Computed values

tetragonal Pt3Sb (I4/mmm)
functional: r2SCAN meta-GGA
mean Bader charge (Pt): -0.34 e
mean Bader charge (Sb): 1.03 e

orthorhombic Cr2Te2BrCl (Pmm2)
functional: r2SCAN+rVV10
mean Bader charge (Cr): 1.18 e
mean Bader charge (Te): -0.56 e
mean Bader charge (Br): -0.57 e
mean Bader charge (Cl): -0.66 e

Sc6NiBi2 (P-62m)
functional: r2SCAN meta-GGA
mean Bader charge (Sc): 1.26 e
mean Bader charge (Ni): -3.27 e
mean Bader charge (Bi): -2.13 e

cubic Y2RuRh (Fm-3m)
functional: r2SCAN meta-GGA
mean Bader charge (Y): 1.56 e
mean Bader charge (Ru): -1.53 e
mean Bader charge (Rh): -1.58 e

hexagonal LaPt4Cu (P-6m2)
functional: r2SCAN meta-GGA
mean Bader charge (La): 1.78 e
mean Bader charge (Pt): -0.49 e
mean Bader charge (Cu): 0.19 e

orthorhombic Pd3Se2 (Cmcm)
functional: r2SCAN meta-GGA
mean Bader charge (Pd): 0.14 e
mean Bader charge (Se): -0.21 e

monoclinic Sc2AuZn2 (Cm)
functional: r2SCAN meta-GGA
mean Bader charge (Sc): 1.56 e
mean Bader charge (Au): -1.91 e
mean Bader charge (Zn): -0.61 e

monoclinic SnGe2Se6 (C2/c)
functional: r2SCAN+rVV10
mean Bader charge (Sn): 1.25 e
mean Bader charge (Ge): 1.02 e
mean Bader charge (Se): -0.55 e

orthorhombic Ag2S (silver sulfide) (Cmcm)
functional: r2SCAN meta-GGA
mean Bader charge (Ag): 0.36 e
mean Bader charge (S): -0.72 e

monoclinic C10H10AuN2O2S8 (P2_1/c)
functional: r2SCAN+rVV10
mean Bader charge (N): -1.28 e
mean Bader charge (H): 0.17 e
mean Bader charge (Au): 0.41 e
mean Bader charge (C): 0.15 e
mean Bader charge (O): -1.16 e
mean Bader charge (S): 0.16 e

monoclinic La5Ni2Cu5 (C2/m)
functional: r2SCAN meta-GGA
mean Bader charge (La): 1.27 e
mean Bader charge (Ni): -0.87 e
mean Bader charge (Cu): -0.93 e

triclinic Ca13Mg2 (P-1)
functional: r2SCAN meta-GGA
mean Bader charge (Ca): 0.49 e
mean Bader charge (Mg): -2.78 e

tetragonal ordered Ba0.25Sr0.75 (P4/mmm)
functional: r2SCAN meta-GGA
mean Bader charge (Ba): 0.28 e
mean Bader charge (Sr): -0.09 e

monoclinic Sc2Ti (C2/m)
functional: r2SCAN meta-GGA
mean Bader charge (Sc): 0.82 e
mean Bader charge (Ti): -1.65 e

Ti4N3 (Cmmm)
functional: r2SCAN meta-GGA
mean Bader charge (Ti): 1.42 e
mean Bader charge (N): -1.90 e

rhombohedral CmSb5O12 (R-3m)
functional: r2SCAN meta-GGA
mean Bader charge (Cm): 2.25 e
mean Bader charge (Sb): 2.68 e
mean Bader charge (O): -1.30 e